Computed values

formula	case	method	remark	result
B_Hf in a-Hf41Si11N48	sample mean, one value per site	PBEsol on r2SCAN geometries	not checked against measurements; a learned potential made the glass	substitution energy with bulk B and bulk Hf as reference states 2.99 eV
Ta in place of one Co atom in the top plane of the ferromagnetic Co(0001) surface	-	RPBE on rescaled rev-vdW-DF2 geometries	the same calculation in rev-vdW-DF2 missed its lab check on pure metals	formation energy of substitutional Ta on the Co site, referenced to solid Ta and ferromagnetic solid Co 0.17 eV; energy change on moving the impurity to this site from an equivalent site 4.0 Å below the surface 0.08 eV
single Hf impurity on a subsurface Ni site 3.4 Å deep in ferromagnetic Ni(100)	-	rev-vdW-DF2	this method missed its lab check on pure metals	formation energy of substitutional Hf on the Ni site, referenced to solid Hf and ferromagnetic solid Ni -1.27 eV; energy change on moving the impurity to this site from an equivalent site 5.2 Å below the surface 0.01 eV
Ag in place of one Ni atom 0.1 Å below the Ni/Si-terminated NiSi(010) surface	axes b < a < c	r2SCAN+rVV10 on rescaled rev-vdW-DF2 geometries	the same calculation in rev-vdW-DF2 missed its lab check on pure metals	formation energy of substitutional Ag on the Ni site, referenced to solid Ag and ferromagnetic solid Ni 0.76 eV; energy change on moving the impurity to this site from an equivalent site 5.0 Å below the surface -1.75 eV
Pt_Zr in a-Zr41Si11N48	sample mean, one value per site	RPBE on r2SCAN geometries	not checked against measurements; a learned potential made the glass	substitution energy with bulk Pt and bulk Zr as reference states 2.65 eV
In_Ru in a-Ru70Ta30	sample mean, one value per site	PBEsol on r2SCAN geometries	not checked against measurements; a learned potential made the glass	substitution energy with bulk In and bulk Ru as reference states 0.87 eV
V substituting for Ti in amorphous Ti38B25N37	sample mean, one value per site	r2SCAN	not checked against measurements; a learned potential made the glass	substitution energy with bulk V and bulk Ti as reference states 0.95 eV
Sc_Ru defect 3.0 Å below the Ru(10-10) surface	-	rev-vdW-DF2	this method missed its lab check on pure metals	substitution energy of Sc for Ru relative to bulk Sc and bulk Ru -0.55 eV; energy change on moving the impurity to this site from an equivalent site 4.6 Å below the surface -0.20 eV
K_Ta in a-Cu50Ta50	sample mean, one value per site	RPBE on r2SCAN geometries	not checked against measurements; a learned potential made the glass; only 2 sites gave a value	substitution energy with bulk K and bulk Ta as reference states 4.85 eV
Ir in place of one N atom 4.3 Å below the TiN(100) surface	-	rev-vdW-DF2	this method missed its lab check on pure metals	E_f(Ir_N) with μ_Ir from bulk Ir and μ_N = E(NH3, g) − 3/2 E(H2) 7.21 eV
Si-terminated Mo3Si(110) with one Si atom in the surface plane replaced by Nb	-	rev-vdW-DF2	this method missed its lab check on pure metals	substitution energy of Nb for Si relative to bulk Nb and bulk Si 2.17 eV; energy change on moving the impurity to this site from an equivalent site 3.2 Å below the surface 0.26 eV
single Sc-for-Mo substitution 1.2 Å deep in the Si-terminated (10-11) slab of hexagonal MoSi2	-	BEEF-vdW on rescaled rev-vdW-DF2 geometries	the same calculation in rev-vdW-DF2 missed its lab check on pure metals	substitution energy of Sc for Mo relative to bulk Sc and bulk Mo -0.27 eV; energy change on moving the impurity to this site from an equivalent site 4.6 Å below the surface -0.85 eV
Nb_W defect 4.6 Å below the W(100) surface	-	BEEF-vdW on rescaled rev-vdW-DF2 geometries	the same calculation in rev-vdW-DF2 missed its lab check on pure metals	substitution energy of Nb for W relative to bulk Nb and bulk W -0.17 eV
Mg_W in a-W50Si20N30	sample mean, one value per site	RPBE on r2SCAN geometries	not checked against measurements; a learned potential made the glass	substitution energy with bulk Mg and bulk W as reference states 0.03 eV
tin replacing one silicon atom 4.6 Å beneath the C54-phase TiSi2(131) surface terminated by silicon and titanium	c > b > a cell setting	RPBE on rescaled rev-vdW-DF2 geometries	the same calculation in rev-vdW-DF2 missed its lab check on pure metals	ΔE_sub for host + α-Sn(s) → Sn-substituted host + Si(s) 1.43 eV
Zr_Ru in a-Ru72B28	sample mean, one value per site	r2SCAN	not checked against measurements; a learned potential made the glass	substitution energy with bulk Zr and bulk Ru as reference states -1.11 eV
Ag_Ta in a-Ir45Ta55	sample mean, one value per site	RPBE on r2SCAN geometries	not checked against measurements; a learned potential made the glass; only 2 sites gave a value	substitution energy with bulk Ag and bulk Ta as reference states 1.67 eV
Sc in place of one Ta atom 1.2 Å below the Si-terminated TaSi2(10-12) surface	-	BEEF-vdW on rescaled rev-vdW-DF2 geometries	the same calculation in rev-vdW-DF2 missed its lab check on pure metals	substitution energy of Sc for Ta relative to bulk Sc and bulk Ta -0.41 eV; energy change on moving the impurity to this site from an equivalent site 4.2 Å below the surface -0.90 eV
H in place of one Si atom in the top plane of the Si-terminated MnP-type RhSi(011) surface	axes b < a < c, H sits at the side of the vacancy, whose formation is included	RPBE on rescaled rev-vdW-DF2 geometries	the same calculation in rev-vdW-DF2 missed its lab check on pure metals	H-for-Si substitution energy vs. ½ H2(g) and bulk Si 1.60 eV; energy change on moving the impurity to this site from an equivalent site 4.2 Å below the surface -0.96 eV
Sc in place of one Si atom 0.4 Å below the Si-terminated NbSi2(10-12) surface	-	r2SCAN+rVV10 on rescaled rev-vdW-DF2 geometries	the same calculation in rev-vdW-DF2 missed its lab check on pure metals	substitution energy of Sc for Si relative to bulk Sc and bulk Si 0.12 eV; energy change on moving the impurity to this site from an equivalent site 4.1 Å below the surface -1.19 eV
Pd_Mo defect 4.6 Å below the Mo(100) surface	-	BEEF-vdW on rescaled rev-vdW-DF2 geometries	the same calculation in rev-vdW-DF2 missed its lab check on pure metals	substitution energy of Pd for Mo relative to bulk Pd and bulk Mo 0.89 eV
H substituting for one Ir atom at a depth of 3.5 Å in Si-terminated IrSi(011)	b < a < c, H at a side of the vacated site, vacancy formation included	r2SCAN+rVV10 on rescaled rev-vdW-DF2 geometries	the same calculation in rev-vdW-DF2 missed its lab check on pure metals	H-for-Ir substitution energy vs. ½ H2(g) and bulk Ir 1.64 eV
S_Co defect 1.9 Å beneath the Co/Si-terminated (110) surface of CoSi2	-	RPBE on rescaled rev-vdW-DF2 geometries	the same calculation in rev-vdW-DF2 missed its lab check on pure metals; metastable, as the impurity lies over 1 eV lower away from the site	reaction energy for replacing one Co with S, consuming H2S(g) and forming H2(g) and ferromagnetic Co(s) 2.40 eV; energy change on moving the impurity to this site from an equivalent site 3.8 Å below the surface -0.04 eV
substitutional Zn at the Ti site 0.4 Å below the Si/Ti-terminated TiSi(210) surface	axis convention b < c < a	r2SCAN+rVV10 on rescaled rev-vdW-DF2 geometries	the same calculation in rev-vdW-DF2 missed its lab check on pure metals	substitution energy of Zn for Ti relative to bulk Zn and bulk Ti 1.52 eV; energy change on moving the impurity to this site from an equivalent site 5.1 Å below the surface -1.84 eV
substitutional Sb at the Ru site 4.2 Å below the Al/Ru-terminated RuAl(110) surface	-	RPBE on rescaled rev-vdW-DF2 geometries	the same calculation in rev-vdW-DF2 missed its lab check on pure metals	substitution energy E_sub with SbH3 gas minus 3/2 H2 as the Sb reservoir and solid Ru as the Ru reservoir 0.75 eV
Ga in place of one Si atom 2.1 Å below the Sc-terminated ScSi(010) surface	axes c < a < b	BEEF-vdW on rescaled rev-vdW-DF2 geometries	the same calculation in rev-vdW-DF2 missed its lab check on pure metals; run without spin, though it may be magnetic	substitution energy E_sub with GaH3 gas minus 3/2 H2 as the Ga reservoir and solid Si as the Si reservoir -0.99 eV; energy change on moving the impurity to this site from an equivalent site 5.4 Å below the surface -0.10 eV